Simulation summary

1. tetragonal MoSrO4, Ga_Mo center, substitution level 1/4: PBEsol+U net spin moment of the cell 3 μB, largest spin moment on one atom 0.557 μB
2. AlCu3 in P63/mmc, hexagonal: vdW-DF-C09 formation energy -0.2 eV/atom; vs lab value: AlCu3 (phase not stated): formation enthalpy = -16.8 kcal/mol, or -0.182 eV/atom (298 K)